| formula | symmetry | system | functional | surface energy [J/m2] |
|---|---|---|---|---|
| CuGe2As3 | Cc, no. 9 | (001) slab | r2SCAN+rVV10 | 0.84 |